Relaxed structures from a DFT study of Pd at the coincidence interface of Ru(0001) with β-Si3N4(0001)

They can include metastable forms and reference structures, such as a clean host or a free molecule. Learned potentials proposed many of the starting structures, and made any amorphous part.

A periodic cell (N96PdRu149Si72), relaxed in r2SCAN with the first 67 atoms held:
318
Lattice="13.5215 0 0 -6.7608 11.71 0 0 0 24.551" pbc="T T T"
Ru 2.24 0.791 0.638
Ru 4.955 5.45 0.638
Ru -3.128 5.488 0.618
Ru -0.438 5.472 0.638
Ru 6.314 7.772 0.618
Ru -3.189 10.163 0.618
Ru 4.944 0.763 0.735
Ru -0.457 0.888 0.662
Ru -1.814 3.144 0.735
Ru 6.22 3.066 0.662
Ru 9.002 3.11 0.68
Ru 7.588 5.405 0.707
Ru -1.715 7.775 0.707
Ru 0.995 7.759 0.662
Ru 3.627 7.806 0.735
Ru -0.434 10.147 0.68
Ru -5.877 10.243 0.707
Ru 4.95 10.166 0.68
Ru 7.614 0.785 0.839
Ru 10.392 0.82 0.839
Ru 3.578 3.05 0.823
Ru 0.849 3.183 0.823
Ru 2.329 5.48 0.823
Ru -4.508 7.808 0.788
Ru 2.273 10.108 0.839
N 11.282 1.07 21.818
N 2.063 1.39 21.819
N 6.953 1.432 21.818
N 4.525 4.998 21.819
N 0.169 5.326 21.819
N 8.827 5.316 21.804
N -2.257 8.893 21.804
N 2.044 9.211 21.818
N 6.948 9.215 21.804
Si 9.543 3.704 21.879
Si -1.563 5.524 21.944
Si 5.563 6.399 21.944
Si 5.194 9.401 21.879
Si -1.219 10.318 21.879
Si -4.003 11.5 21.944
N 4.497 0.027 22.009
Si 5.221 1.648 21.953
Si -1.186 2.462 21.953
N -2.228 3.9 22.009
Si 2.723 7.603 21.953
N 4.488 7.787 22.009
N 9.013 0.001 23.216
Si 10.805 0.17 23.215
Si 7.971 1.469 23.215
N 8.974 2.833 23.203
N 2.252 3.904 23.213
Si 8.375 6.158 23.232
N -4.508 7.808 23.184
Si -2.761 8.08 23.232
Si 7.904 9.185 23.232
Si 1.502 10.075 23.215
N -0.181 10.261 23.203
N 4.724 10.329 23.203
Si 1.597 2.174 23.281
Si 4.079 4.202 23.281
Si 1.082 5.337 23.281
N -0.166 2.264 23.372
N 4.882 2.631 23.372
N -2.109 6.414 23.38
N 6.606 6.427 23.38
N 2.041 6.818 23.372
N -4.501 10.583 23.38
Ru 10.341 3.921 2.735
Ru 4.985 8.605 2.738
Ru -1.803 10.902 2.736
Ru 0.916 1.543 2.777
Ru 3.596 1.51 2.807
Ru 6.291 1.571 2.788
Ru 11.736 1.578 2.794
Ru -0.492 3.941 2.805
Ru 2.253 3.905 2.821
Ru 4.969 3.927 2.78
Ru 7.652 3.89 2.764
Ru -1.824 6.237 2.842
Ru 0.88 6.246 2.78
Ru 9.013 6.204 2.758
Ru 3.658 6.266 2.808
Ru 6.314 6.272 2.843
Ru -3.115 8.609 2.757
Ru -0.43 8.589 2.763
Ru 2.259 8.568 2.786
Ru 7.626 8.614 2.757
Ru -4.487 10.918 2.843
Ru 6.301 10.948 2.762
Ru 8.995 1.585 2.862
Ru 0.895 10.903 2.863
Ru 3.636 10.94 2.861
Ru -0.453 0.786 4.928
Ru 2.251 0.78 4.911
Ru 4.962 0.774 4.934
Ru 7.646 0.782 4.933
Ru 10.37 0.796 4.932
Ru 0.889 3.119 4.934
Ru 3.618 3.118 4.928
Ru 6.31 3.123 4.927
Ru 9.015 3.146 4.929
Ru 11.709 3.125 4.933
Ru -0.45 5.471 4.909
Ru 2.254 5.481 4.927
Ru 4.964 5.466 4.912
Ru 7.667 5.459 4.906
Ru 10.356 5.457 4.92
Ru -4.507 7.81 4.905
Ru -1.799 7.818 4.902
Ru 0.904 7.81 4.927
Ru 3.61 7.818 4.935
Ru 6.304 7.822 4.923
Ru -3.143 10.149 4.921
Ru -0.47 10.143 4.924
Ru 2.263 10.137 4.932
Ru 4.973 10.137 4.934
Ru 7.652 10.15 4.905
Ru 2.256 3.908 7.05
Ru 9.024 6.266 7.047
Ru -3.168 8.588 7.044
Ru 7.676 8.582 7.048
Ru 0.906 1.569 7.084
Ru 3.612 1.585 7.094
Ru 6.318 1.587 7.09
Ru 9.018 1.568 7.082
Ru 11.736 1.551 7.098
Ru -0.434 3.899 7.087
Ru 4.958 3.905 7.09
Ru 7.675 3.903 7.072
Ru 10.375 3.896 7.065
Ru 0.911 6.249 7.09
Ru 3.593 6.242 7.093
Ru 6.32 6.244 7.081
Ru -1.798 6.26 7.081
Ru -0.449 8.6 7.064
Ru 2.238 8.584 7.088
Ru 4.944 8.596 7.079
Ru -4.511 10.931 7.084
Ru -1.791 10.949 7.07
Ru 0.899 10.937 7.086
Ru 3.606 10.924 7.08
Ru 6.31 10.928 7.064
Ru 10.357 5.478 9.144
Ru 6.325 7.818 9.15
Ru -1.823 7.873 9.149
Ru -3.146 10.137 9.148
Ru -0.424 0.751 9.233
Ru 2.254 0.809 9.162
Ru 7.669 0.801 9.213
Ru 10.364 0.761 9.188
Ru 4.969 0.857 9.211
Ru -1.741 3.095 9.185
Ru 9.027 3.111 9.216
Ru 6.331 3.165 9.249
Ru -0.423 5.461 9.162
Ru 4.944 5.454 9.164
Ru 7.732 5.46 9.153
Ru -4.504 7.811 9.234
Ru 0.866 7.808 9.248
Ru 3.545 7.778 9.21
Ru 2.244 10.147 9.211
Ru 7.622 10.102 9.155
Ru -0.442 10.159 9.206
Ru 4.947 10.167 9.222
Ru 0.896 3.095 9.263
Ru 3.64 3.143 9.261
Ru 2.228 5.487 9.262
Ru -1.832 6.29 11.11
Ru 6.369 6.268 11.115
Ru -4.506 10.88 11.11
Ru 10.504 3.936 11.207
Ru 4.903 8.473 11.22
Ru -1.864 11.039 11.22
Ru 1.001 1.508 11.349
Ru 9.031 1.512 11.277
Ru 6.446 1.641 11.285
Ru 2.261 3.909 11.255
Ru 7.698 4.006 11.334
Ru 9.058 6.186 11.305
Ru -3.11 8.642 11.309
Ru -0.541 8.573 11.322
Ru 7.602 8.602 11.305
Ru 2.139 8.666 11.282
Ru 6.408 10.837 11.339
Ru 3.529 10.904 11.281
Ru 0.931 10.982 11.261
Pd 11.745 1.423 11.352
Ru 3.564 1.657 11.379
Ru -0.329 3.915 11.394
Ru 4.976 3.993 11.356
Ru 0.825 6.215 11.36
Ru 3.55 6.163 11.38
N 2.101 1.39 13.225
N 4.509 5.03 13.222
N 0.149 5.293 13.224
N 8.665 5.281 13.218
N -2.16 8.769 13.229
N 6.997 9.382 13.224
N 6.82 1.378 13.322
Si 5.112 1.548 13.326
Si -1.225 2.613 13.344
Si 9.377 3.715 13.306
N 11.135 3.986 13.347
Si -1.585 5.596 13.282
Si 5.629 6.386 13.283
Si 2.864 7.556 13.328
N 2.166 9.126 13.322
Si 5.284 9.541 13.314
Si -1.157 10.16 13.312
Si -4.048 11.45 13.284
N 11.255 1.256 13.393
N 4.633 7.884 13.358
N -2.253 11.563 13.357
N 2.253 3.905 14.52
Si 7.915 1.389 14.632
Si 1.566 2.296 14.621
Si 3.99 4.114 14.617
Si 1.201 5.301 14.62
Si 8.277 6.203 14.635
N 9.007 7.807 14.574
Si -2.76 7.972 14.641
Si 7.989 9.247 14.638
Si 1.594 10.065 14.631
N 2.243 11.706 14.572
Si 10.751 0.254 14.652
N -0.178 2.52 14.731
N 4.67 2.491 14.721
N 8.92 2.836 14.71
N -2.049 6.392 14.746
N 6.554 6.381 14.745
N 2.265 6.704 14.722
N -0.161 10.219 14.708
N 4.738 10.366 14.717
N -4.515 10.649 14.745
N 4.515 0.001 16.111
N 11.264 1.054 16.136
N 2.02 1.432 16.098
N 6.968 1.423 16.117
Si 5.219 1.623 16.142
Si -1.21 2.469 16.149
Si 9.493 3.711 16.117
N 11.26 3.892 16.109
N 4.509 4.938 16.096
N 0.225 5.341 16.097
N 8.781 5.331 16.089
Si -1.538 5.507 16.143
Si 5.535 6.38 16.144
Si 2.742 7.613 16.143
N 4.498 7.813 16.112
N -2.251 8.845 16.092
N 2.037 9.227 16.117
N 6.981 9.247 16.091
Si 5.222 9.435 16.122
Si -1.206 10.272 16.118
Si -4.006 11.531 16.144
Si 7.965 1.425 17.54
Si 1.536 2.288 17.539
N 2.251 3.904 17.521
Si 4.008 4.092 17.538
Si 1.209 5.33 17.538
Si 8.295 6.192 17.527
N 9.012 7.807 17.519
Si -2.752 7.992 17.529
Si 7.971 9.236 17.528
Si 1.539 10.09 17.54
N 2.25 11.708 17.538
Si 10.768 0.191 17.552
N -0.222 2.46 17.585
N 4.737 2.483 17.581
N 8.992 2.867 17.555
N -2.018 6.38 17.578
N 6.531 6.361 17.577
N 2.238 6.766 17.582
N -0.223 10.26 17.554
N 4.741 10.289 17.56
N -4.521 10.679 17.578
N 4.503 0.002 19.029
N 11.286 1.035 18.989
N 2.015 1.423 18.983
N 6.979 1.451 18.983
Si 5.218 1.62 19.026
Si -1.21 2.475 19.029
Si 9.511 3.715 18.989
N -2.253 3.904 19.029
N 4.519 4.939 18.982
N 0.221 5.349 18.983
N 8.775 5.326 18.966
Si -1.54 5.519 19.023
Si 5.547 6.377 19.022
Si 2.746 7.614 19.027
N 4.505 7.802 19.03
N -2.241 8.841 18.968
N 2.011 9.223 18.983
N 6.982 9.253 18.968
Si 5.219 9.419 18.992
Si -1.215 10.285 18.989
Si -4.014 11.523 19.023
N 9.012 0 20.442
Si 10.775 0.18 20.412
Si 7.975 1.437 20.408
Si 1.538 2.287 20.418
N 9.017 2.867 20.42
N 2.252 3.904 20.442
Si 4.01 4.094 20.418
Si 1.208 5.332 20.418
Si 8.296 6.195 20.396
N -4.508 7.807 20.418
Si -2.754 7.993 20.398
Si 7.975 9.234 20.397
Si 1.526 10.093 20.408
N -0.233 10.281 20.419
N 4.731 10.273 20.421
N -0.217 2.464 20.472
N 4.735 2.486 20.471
N -2.03 6.382 20.467
N 6.539 6.373 20.466
N 2.239 6.763 20.471
N -4.513 10.666 20.467

A slab (N96PdRu149Si72), relaxed in r2SCAN with the first 67 atoms held:
318
Lattice="13.5215 0 0 -6.7608 11.71 0 0 0 35.77" pbc="T T F"
N 11.282 1.07 15.294
N 2.063 1.39 15.295
N 6.953 1.432 15.294
N 4.525 4.998 15.295
N 0.169 5.326 15.295
N 8.827 5.316 15.28
N -2.257 8.893 15.28
N 2.044 9.211 15.294
N 6.948 9.215 15.28
Si 5.221 1.648 15.429
Si -1.186 2.462 15.429
Si 9.543 3.704 15.356
Si -1.563 5.524 15.421
Si 5.563 6.399 15.421
Si 2.723 7.604 15.429
Si 5.194 9.401 15.356
Si -1.219 10.318 15.356
Si -4.003 11.5 15.421
N 4.496 0.027 15.486
N -2.228 3.9 15.486
N 4.488 7.787 15.486
N 9.013 0.001 16.692
Si 10.805 0.17 16.692
Si 7.971 1.469 16.692
N 8.974 2.833 16.679
N 2.252 3.904 16.69
Si 8.375 6.158 16.708
N -4.508 7.808 16.66
Si -2.761 8.08 16.708
Si 7.904 9.185 16.708
Si 1.502 10.075 16.692
N -0.181 10.261 16.679
N 4.724 10.329 16.679
Si 1.597 2.174 16.758
N -0.166 2.264 16.848
N 4.882 2.631 16.848
Si 4.079 4.202 16.758
Si 1.082 5.337 16.758
N 2.041 6.818 16.848
N -2.109 6.414 16.856
N 6.606 6.427 16.856
N -4.501 10.583 16.856
Ru -3.128 5.488 18.645
Ru 6.313 7.772 18.645
Ru -3.189 10.163 18.645
Ru 2.24 0.791 18.666
Ru -0.457 0.888 18.69
Ru 6.22 3.066 18.69
Ru 9.002 3.11 18.708
Ru 4.955 5.45 18.666
Ru 7.588 5.405 18.734
Ru -0.438 5.472 18.666
Ru -1.716 7.775 18.734
Ru 0.995 7.76 18.69
Ru -0.434 10.147 18.708
Ru -5.877 10.243 18.734
Ru 4.95 10.166 18.708
Ru 4.944 0.763 18.763
Ru 3.578 3.05 18.85
Ru -1.814 3.144 18.763
Ru 0.849 3.183 18.85
Ru 2.329 5.48 18.85
Ru -4.508 7.808 18.815
Ru 3.627 7.806 18.763
Ru 7.614 0.785 18.866
Ru 10.392 0.82 18.866
Ru 2.272 10.108 18.866
N 4.504 0.002 6.499
N -2.253 3.906 6.499
N 4.506 7.806 6.499
N 11.256 1.064 6.699
N 2.05 1.436 6.705
N 6.972 1.412 6.699
N 4.491 4.963 6.705
N 0.216 5.314 6.705
N 8.81 5.338 6.693
N -2.268 8.867 6.693
N 2.051 9.238 6.699
N 6.976 9.219 6.693
Si 2.809 0.046 6.944
Si 5.39 1.449 6.945
Si 12.079 2.415 6.945
Si 9.57 3.949 6.933
Si -1.367 5.352 6.944
Si 5.316 6.315 6.944
Si 2.81 7.849 6.945
Si 5.393 9.256 6.933
Si -1.444 10.219 6.933
Si 10.763 0.187 8.048
Si 7.978 1.423 8.049
Si 8.298 6.202 8.045
Si -2.76 7.992 8.045
Si 7.98 9.23 8.045
Si 1.539 10.103 8.049
N 9.013 0.001 8.076
Si 1.538 2.299 8.057
N 9.059 2.851 8.139
N 2.252 3.905 8.087
Si 4.001 4.089 8.057
Si 1.219 5.327 8.057
N -4.508 7.808 8.07
N 4.698 10.247 8.139
N -0.238 10.326 8.139
N 4.696 2.439 8.154
N -0.238 2.521 8.154
N -2.063 6.343 8.15
N 6.522 6.423 8.15
N 2.3 6.753 8.154
N -4.462 10.658 8.15
N 4.505 0.001 9.552
N 11.295 1.003 9.568
N 1.978 1.429 9.575
N 7.005 1.475 9.568
Si 5.248 1.623 9.623
Si -1.221 2.451 9.623
Si 9.491 3.737 9.606
N -2.255 3.905 9.552
N 4.534 4.905 9.575
N 8.739 5.333 9.562
N 0.245 5.38 9.575
Si -1.512 5.526 9.62
Si 5.539 6.354 9.62
Si 2.731 7.639 9.623
N 4.507 7.807 9.552
N -2.228 8.808 9.562
N 1.98 9.235 9.568
N 7.007 9.283 9.562
Si 5.249 9.43 9.606
Si -1.221 10.257 9.606
Si -4.031 11.544 9.62
N 9.013 0.001 11.018
Si 10.769 0.186 11.004
Si 7.976 1.429 11.005
Si 1.534 2.293 11.013
N -0.229 2.47 11.049
N 4.735 2.473 11.049
N 9.011 2.868 11.026
N 2.252 3.905 11.024
Si 4.007 4.088 11.013
Si 1.216 5.333 11.013
Si 8.294 6.198 10.998
N -2.024 6.376 11.046
N 6.531 6.372 11.046
N 2.251 6.771 11.049
N -4.508 7.808 11.004
Si -2.754 7.99 10.998
Si 7.979 9.236 10.998
Si 1.534 10.099 11.005
N -0.229 10.276 11.026
N 4.736 10.279 11.026
N -4.511 10.675 11.046
N 11.289 1.031 12.449
N 6.984 1.457 12.45
N 8.771 5.327 12.44
N -2.239 8.838 12.44
N 2.007 9.226 12.449
N 6.986 9.258 12.44
N 4.503 0.003 12.496
N 2.009 1.422 12.458
Si 5.223 1.619 12.5
Si -1.212 2.475 12.5
Si 9.512 3.72 12.467
N -2.251 3.906 12.496
N 4.525 4.935 12.458
N 0.224 5.357 12.458
Si -1.535 5.52 12.496
Si 5.546 6.377 12.496
Si 2.747 7.62 12.5
N 4.506 7.804 12.496
Si 5.224 9.419 12.467
Si -1.218 10.284 12.467
Si -4.014 11.527 12.496
N 9.013 0.001 13.916
Si 10.776 0.182 13.882
Si 7.975 1.437 13.882
Si 1.538 2.287 13.895
N -0.219 2.464 13.943
N 4.735 2.485 13.943
N 9.019 2.868 13.893
N 2.252 3.905 13.922
Si 4.011 4.094 13.895
Si 1.209 5.333 13.895
Si 8.296 6.196 13.872
N -2.031 6.381 13.939
N 6.539 6.376 13.939
N 2.241 6.765 13.943
N -4.508 7.808 13.895
Si -2.753 7.993 13.872
Si 7.975 9.235 13.872
Si 1.528 10.094 13.882
N -0.233 10.283 13.893
N 4.732 10.273 13.893
N -4.511 10.667 13.939
Ru 0.912 1.539 20.81
Ru 3.59 1.504 20.829
Ru 6.287 1.565 20.817
Ru 11.734 1.576 20.814
Ru -0.495 3.942 20.829
Ru 4.967 3.925 20.807
Ru 7.649 3.887 20.795
Ru 10.34 3.92 20.769
Ru 0.874 6.243 20.807
Ru 9.008 6.203 20.79
Ru 3.659 6.264 20.831
Ru -3.118 8.604 20.79
Ru -0.434 8.585 20.795
Ru 2.26 8.563 20.815
Ru 4.984 8.601 20.767
Ru 7.626 8.611 20.79
Ru -1.806 10.897 20.768
Ru 6.303 10.947 20.792
Ru 8.991 1.581 20.887
Ru 2.252 3.902 20.854
Ru -1.828 6.236 20.87
Ru 6.311 6.274 20.871
Ru -4.491 10.913 20.87
Ru 0.894 10.899 20.887
Ru 3.633 10.937 20.896
Ru 2.247 0.775 22.945
Ru 0.882 3.119 22.949
Ru 3.617 3.113 22.948
Ru -0.457 5.473 22.943
Ru 2.256 5.485 22.948
Ru 4.963 5.468 22.944
Ru 7.664 5.463 22.938
Ru 10.348 5.462 22.946
Ru -1.802 7.813 22.939
Ru 6.31 7.826 22.948
Ru -3.145 10.142 22.945
Ru 7.655 10.153 22.94
Ru 4.962 0.767 22.965
Ru 7.644 0.779 22.968
Ru 10.369 0.798 22.96
Ru 13.065 0.786 22.965
Ru 6.306 3.119 22.953
Ru 9.011 3.146 22.954
Ru 11.701 3.13 22.965
Ru -4.51 7.809 22.958
Ru 0.907 7.81 22.953
Ru 3.615 7.821 22.976
Ru -0.471 10.141 22.954
Ru 2.264 10.141 22.96
Ru 4.976 10.143 22.956
Ru 0.901 1.564 25.117
Ru 3.601 1.564 25.107
Ru 6.306 1.565 25.12
Ru 9.014 1.566 25.115
Ru 11.718 1.565 25.116
Ru -0.451 3.905 25.108
Ru 2.253 3.904 25.086
Ru 4.953 3.905 25.108
Ru 7.658 3.905 25.105
Ru 10.361 3.909 25.112
Ru -1.806 6.246 25.112
Ru 0.899 6.244 25.11
Ru 3.605 6.243 25.115
Ru 6.309 6.25 25.113
Ru 9.009 6.245 25.1
Ru -3.155 8.588 25.099
Ru -0.454 8.585 25.108
Ru 2.246 8.583 25.115
Ru 4.964 8.592 25.113
Ru 7.662 8.589 25.104
Ru -4.509 10.926 25.115
Ru -1.805 10.925 25.111
Ru 0.9 10.923 25.116
Ru 3.605 10.931 25.122
Ru 6.311 10.927 25.11
Ru 2.254 0.78 27.236
Ru 4.952 0.778 27.249
Ru 7.664 0.778 27.242
Ru 10.365 0.769 27.223
Ru 0.9 3.126 27.239
Ru 3.603 3.121 27.246
Ru 6.306 3.127 27.246
Ru 9.01 3.128 27.241
Ru -3.16 5.473 27.236
Ru -0.451 5.462 27.235
Ru 2.25 5.462 27.238
Ru 4.957 5.462 27.235
Ru 7.659 5.465 27.238
Ru -4.505 7.804 27.248
Ru -1.812 7.804 27.235
Ru 0.896 7.802 27.25
Ru 6.313 7.805 27.243
Ru -3.157 10.148 27.241
Ru -0.456 10.143 27.242
Ru 7.664 10.143 27.241
Ru 2.264 10.152 27.224
Ru 4.946 10.155 27.224
Ru 13.067 0.778 27.252
Ru -1.805 3.128 27.251
Ru 3.606 7.812 27.253
Ru 0.904 1.567 29.29
Ru 3.604 1.558 29.288
Ru 6.304 1.565 29.289
Ru 8.999 1.599 29.289
Ru 11.731 1.598 29.29
Ru -0.465 3.881 29.287
Ru 2.253 3.903 29.281
Ru 4.952 3.901 29.288
Ru 7.674 3.881 29.285
Ru 10.363 3.918 29.281
Ru -1.804 6.242 29.292
Ru 3.604 6.24 29.289
Ru 9.01 6.242 29.289
Ru 0.916 6.263 29.288
Ru 6.292 6.264 29.292
Ru -3.157 8.59 29.289
Ru -0.465 8.58 29.282
Ru 2.228 8.552 29.29
Ru 4.981 8.554 29.29
Ru 7.671 8.58 29.285
Ru -4.54 10.932 29.293
Ru -1.776 10.928 29.287
Ru 0.857 10.924 29.289
Ru 6.35 10.922 29.288
Pd 3.604 10.928 29.471

A slab (N96PdRu150Si72), relaxed in r2SCAN with the first 67 atoms held:
319
Lattice="13.5215 0 0 -6.7608 11.71 0 0 0 35.77" pbc="T T F"
N 11.282 1.07 15.294
N 2.063 1.39 15.295
N 6.953 1.432 15.294
N 4.525 4.998 15.295
N 0.169 5.326 15.295
N 8.827 5.316 15.28
N -2.257 8.893 15.28
N 2.044 9.211 15.294
N 6.948 9.215 15.28
Si 5.221 1.648 15.429
Si -1.186 2.462 15.429
Si 9.543 3.704 15.356
Si -1.563 5.524 15.421
Si 5.563 6.399 15.421
Si 2.723 7.604 15.429
Si 5.194 9.401 15.356
Si -1.219 10.318 15.356
Si -4.003 11.5 15.421
N 4.496 0.027 15.486
N -2.228 3.9 15.486
N 4.488 7.787 15.486
N 9.013 0.001 16.692
Si 10.805 0.17 16.692
Si 7.971 1.469 16.692
N 8.974 2.833 16.679
N 2.252 3.904 16.69
Si 8.375 6.158 16.708
N -4.508 7.808 16.66
Si -2.761 8.08 16.708
Si 7.904 9.185 16.708
Si 1.502 10.075 16.692
N -0.181 10.261 16.679
N 4.724 10.329 16.679
Si 1.597 2.174 16.758
N -0.166 2.264 16.848
N 4.882 2.631 16.848
Si 4.079 4.202 16.758
Si 1.082 5.337 16.758
N 2.041 6.818 16.848
N -2.109 6.414 16.856
N 6.606 6.427 16.856
N -4.501 10.583 16.856
Ru -3.128 5.488 18.645
Ru 6.313 7.772 18.645
Ru -3.189 10.163 18.645
Ru 2.24 0.791 18.666
Ru -0.457 0.888 18.69
Ru 6.22 3.066 18.69
Ru 9.002 3.11 18.708
Ru 4.955 5.45 18.666
Ru 7.588 5.405 18.734
Ru -0.438 5.472 18.666
Ru -1.716 7.775 18.734
Ru 0.995 7.76 18.69
Ru -0.434 10.147 18.708
Ru -5.877 10.243 18.734
Ru 4.95 10.166 18.708
Ru 4.944 0.763 18.763
Ru 3.578 3.05 18.85
Ru -1.814 3.144 18.763
Ru 0.849 3.183 18.85
Ru 2.329 5.48 18.85
Ru -4.508 7.808 18.815
Ru 3.627 7.806 18.763
Ru 7.614 0.785 18.866
Ru 10.392 0.82 18.866
Ru 2.272 10.108 18.866
Pd 3.675 10.767 5.728
N 4.488 0.007 6.497
N 11.247 3.864 6.498
N 4.521 7.821 6.508
N 11.279 0.972 6.665
N 2.038 1.442 6.697
N 6.96 1.411 6.705
N 4.495 4.991 6.723
N 0.188 5.295 6.697
N 8.807 5.345 6.692
N -2.275 8.867 6.683
N 2.174 9.324 6.662
N 6.896 9.303 6.705
Si 5.272 9.489 6.751
Si 2.784 0.043 6.94
Si 5.373 1.452 6.949
Si 12.066 2.372 6.926
Si 9.548 3.949 6.935
Si -1.394 5.327 6.947
Si 2.86 7.855 6.92
Si -1.463 10.224 6.928
Si 5.312 6.356 6.958
Si 1.203 5.338 8.041
Si 8.286 6.215 8.044
N 8.99 7.822 8.046
Si -2.786 7.997 8.032
Si 7.918 9.24 8.017
N 8.998 0.029 8.098
Si 10.769 0.153 8.109
Si 7.956 1.442 8.064
Si 1.53 2.301 8.051
N -0.265 2.495 8.14
N 9.056 2.851 8.142
N 2.239 3.916 8.078
Si 3.995 4.104 8.056
N -2.083 6.34 8.141
N 2.249 6.803 8.123
Si 1.546 10.131 8.061
N -0.233 10.31 8.119
N -4.475 10.658 8.147
N 4.685 2.445 8.155
N 6.522 6.425 8.163
N 4.708 10.268 8.241
N -2.258 3.916 9.55
N -2.256 11.708 9.542
N 11.278 1.031 9.582
N 1.974 1.433 9.57
N 6.993 1.485 9.575
Si 5.234 1.626 9.624
Si -1.229 2.466 9.627
Si 9.488 3.746 9.61
N 4.522 4.907 9.579
N 8.738 5.338 9.559
N 0.239 5.386 9.566
Si -1.518 5.537 9.615
Si 5.534 6.355 9.624
Si 2.728 7.643 9.614
N 4.494 7.795 9.567
N -2.233 8.805 9.552
N 1.972 9.241 9.554
N 7.007 9.264 9.572
Si 5.258 9.415 9.615
Si -1.225 10.251 9.598
Si -4.039 11.538 9.612
N 9.012 0.003 11.017
Si 10.773 0.179 11.015
Si 7.974 1.433 11.008
Si 1.532 2.295 11.01
N -0.231 2.477 11.046
N 9.008 2.872 11.026
N 2.246 3.907 11.021
Si 4 4.09 11.014
Si 1.21 5.336 11.007
Si 8.291 6.199 10.998
N -2.023 6.38 11.044
N 6.529 6.367 11.05
N 2.239 6.776 11.04
N -4.506 7.805 11.004
Si -2.757 7.991 10.995
Si 7.978 9.232 10.994
Si 1.532 10.101 11.002
N -0.232 10.275 11.018
N 4.739 10.276 11.044
N -4.511 10.676 11.043
N 4.725 2.473 11.052
N 8.771 5.328 12.44
N -2.239 8.839 12.437
N 2.004 9.225 12.444
N 6.989 9.254 12.442
N 4.502 0.004 12.493
N 11.289 1.033 12.454
N 2.006 1.422 12.455
N 6.982 1.458 12.45
Si 5.22 1.619 12.501
Si -1.214 2.477 12.501
Si 9.51 3.723 12.468
N -2.253 3.908 12.494
N 4.52 4.936 12.459
N 0.222 5.357 12.454
Si -1.537 5.522 12.494
Si 5.544 6.377 12.498
Si 2.746 7.619 12.495
N 4.505 7.803 12.503
Si 5.226 9.419 12.473
Si -1.22 10.285 12.464
Si -4.016 11.526 12.493
N 9.013 0 13.915
Si 10.777 0.18 13.884
Si 7.975 1.437 13.883
Si 1.537 2.287 13.894
N -0.219 2.466 13.942
N 4.734 2.485 13.944
N 9.018 2.868 13.893
N 2.251 3.905 13.922
Si 4.009 4.095 13.895
Si 1.208 5.333 13.892
Si 8.296 6.197 13.872
N -2.03 6.382 13.938
N 6.539 6.374 13.941
N 2.238 6.766 13.94
N -4.507 7.808 13.896
Si -2.753 7.994 13.871
Si 7.976 9.235 13.872
Si 1.527 10.093 13.88
N -0.233 10.283 13.891
N 4.732 10.273 13.899
N -4.51 10.668 13.938
Ru 0.914 1.538 20.807
Ru 3.59 1.502 20.829
Ru 6.286 1.565 20.815
Ru 11.734 1.575 20.816
Ru -0.495 3.942 20.829
Ru 4.968 3.925 20.808
Ru 7.649 3.887 20.795
Ru 10.34 3.919 20.769
Ru 0.873 6.241 20.806
Ru 9.008 6.202 20.791
Ru 3.661 6.26 20.828
Ru -3.118 8.603 20.791
Ru -0.434 8.584 20.795
Ru 2.259 8.562 20.817
Ru 4.985 8.6 20.769
Ru 7.627 8.61 20.791
Ru -1.807 10.896 20.767
Ru 6.304 10.945 20.794
Ru 8.99 1.58 20.888
Ru 2.252 3.901 20.854
Ru -1.828 6.234 20.871
Ru 6.312 6.271 20.871
Ru -4.489 10.912 20.87
Ru 0.894 10.897 20.888
Ru 3.634 10.936 20.889
Ru 2.248 0.773 22.945
Ru 0.883 3.117 22.949
Ru 3.617 3.11 22.948
Ru -0.456 5.471 22.944
Ru 2.256 5.482 22.948
Ru 4.964 5.465 22.944
Ru 7.664 5.461 22.939
Ru 10.348 5.459 22.947
Ru -1.802 7.811 22.94
Ru 6.312 7.824 22.947
Ru -3.144 10.139 22.947
Ru 7.656 10.149 22.94
Ru 4.962 0.764 22.965
Ru 7.645 0.776 22.958
Ru 10.369 0.796 22.958
Ru 13.065 0.784 22.954
Ru 6.306 3.117 22.953
Ru 9.012 3.144 22.954
Ru 11.701 3.127 22.964
Ru 0.906 7.808 22.953
Ru 3.616 7.818 22.965
Ru 9.013 7.806 22.959
Ru -0.471 10.137 22.954
Ru 2.265 10.14 22.957
Ru 4.976 10.14 22.955
Ru 0.903 1.561 25.111
Ru 3.601 1.559 25.109
Ru 6.306 1.562 25.114
Ru 9.012 1.56 25.114
Ru 11.722 1.559 25.116
Ru -0.451 3.903 25.109
Ru 2.252 3.901 25.088
Ru 4.954 3.902 25.111
Ru 7.659 3.903 25.107
Ru 10.362 3.905 25.112
Ru -1.807 6.243 25.115
Ru 0.899 6.239 25.111
Ru 3.606 6.24 25.11
Ru 6.31 6.245 25.114
Ru 9.01 6.242 25.103
Ru -3.154 8.583 25.102
Ru -0.453 8.582 25.107
Ru 2.251 8.579 25.114
Ru 4.961 8.587 25.113
Ru 7.661 8.587 25.102
Ru -4.507 10.923 25.116
Ru -1.806 10.922 25.113
Ru 0.901 10.924 25.115
Ru 3.605 10.927 25.116
Ru 6.312 10.927 25.109
Ru -0.449 0.777 27.248
Ru 2.253 0.777 27.237
Ru 4.955 0.775 27.25
Ru 7.661 0.776 27.24
Ru 10.365 0.776 27.241
Ru 0.9 3.119 27.241
Ru 3.604 3.117 27.241
Ru 6.307 3.12 27.248
Ru 9.011 3.12 27.241
Ru -0.452 5.46 27.237
Ru 2.253 5.46 27.24
Ru 4.956 5.46 27.236
Ru 7.662 5.462 27.239
Ru 10.363 5.463 27.242
Ru -1.806 7.803 27.24
Ru 0.898 7.8 27.249
Ru 6.311 7.804 27.242
Ru -3.157 10.141 27.242
Ru -0.452 10.142 27.241
Ru 2.252 10.144 27.242
Ru 4.958 10.146 27.241
Ru 7.661 10.142 27.24
Ru 11.717 3.12 27.251
Ru 3.606 7.802 27.251
Ru 9.013 7.802 27.253
Ru 0.899 1.561 29.289
Ru 3.605 1.555 29.288
Ru 6.309 1.559 29.288
Ru 9.012 1.556 29.288
Ru 11.719 1.555 29.288
Ru -0.453 3.898 29.288
Ru 2.253 3.898 29.281
Ru 4.953 3.896 29.288
Ru 7.662 3.899 29.287
Ru 10.364 3.901 29.288
Ru -1.803 6.24 29.293
Ru 0.904 6.239 29.288
Ru 3.604 6.241 29.288
Ru 6.307 6.24 29.293
Ru 9.012 6.24 29.29
Ru -3.156 8.582 29.29
Ru -0.454 8.583 29.288
Ru 2.25 8.58 29.288
Ru 4.96 8.584 29.288
Ru 7.661 8.582 29.29
Ru -4.509 10.927 29.294
Ru -1.805 10.922 29.288
Ru 0.901 10.925 29.288
Ru 3.603 10.926 29.289
Ru 6.31 10.922 29.287
